Compound	Space group	Method	Elastic shear modulus [GPa]	Tensile modulus [GPa]
LiPdTe	P4/nmm	r²SCAN+rVV10	15.8	42.9
LaNi4Pt	Cmmm	DFT-r2SCAN	68	178